First-principles data

MoSi2O6(001) surface [C2/c], 7.3-Å-thick slab by DFT (r2SCAN) → computed minimum direct energy gap 0.431 eV
Ti5Se4 [I4/m] by DFT (r2SCAN) → near-Fermi-level density of states (DOS, window half-width ≈ 0.4 eV) 0.742 states/eV per atom
cadmium germanium phosphide chalcopyrite, Ge-site Pd (Pd_Ge), doped with 6.25% palladium by DFT (PBEsol) (remark: doubtful: the moment doesn't fit the electron count, so bands are partly filled on this k-mesh) → M_tot per cell 0.764 Bohr magnetons, maximum local spin moment 0.137 Bohr magnetons
Ti2Mo2Rh [I4/mmm], Mo-site Mn (Mn_Mo), 1 out of 10 by DFT (r2SCAN) → energy of substitution 0.76 eV
ZrNi2Si2(100) surface [P4/nmm], 5.7-Å-thick slab by r2SCAN+rVV10 (remark: doubtful: it includes the strain energy of another functional's geometry) → surface formation energy 2.33 J m-2
MgPtIn, (100) film, about 14 Å thick, with Ga for the outermost In by BEEF-vdW → near-Fermi-level density of states (DOS, window half-width ≈ 0.2 eV) 0.252 states/eV per atom
YGeS [I4/mmm] by DFT (PBEsol) → ΔHf -1.44 eV per atom
Rb2ReFCl5 [I4mm], Cl-site Se (Se_Cl) (site 1 of 2), 1 out of 20 by hybrid DFT (HSE06) → computed max. energy gap near EF 1.781 eV, computed energy gap between occupied and unoccupied states 1.781 eV, M_tot per cell 9 Bohr magnetons, maximum local spin moment 1.652 Bohr magnetons
ordered Hf0.5Zr0.5Ga(110) surface [I4_1md], 8.1-Å-thick slab by DFT (r2SCAN) → surface formation energy 1.78 J m-2
PbGe3 [P-4m2], neutral Pb self-interstitial (Pb_i), 32-atom cell, Ge-rich growth conditions by DFT (PBEsol) (remark: doubtful: the cells may differ in a second way, such as a distortion that only some of them made, so their differences needn't come from the stated change) → formation energy E_f 0.79 eV
ScZr4TiSi4 [P4/m], Si-site Ge (Ge_Si), 1 out of 16 by PET-OMat-S (machine-learned potential) → energy of substitution 0.16 eV
YZnNiGe2 [I-4m2] by BEEF-vdW → near-Fermi-level density of states (DOS, window half-width ≈ 0.4 eV) 0.257 states/eV per atom